ordered VCoSi0.75Ge0.25 (P-43m) / SCAN (remark: doubtful: it includes the strain energy of another functional's geometry) / excess enthalpy over a mechanical mixture of F-43m VCoSi and F-43m VCoGe 0.124 meV atom⁻¹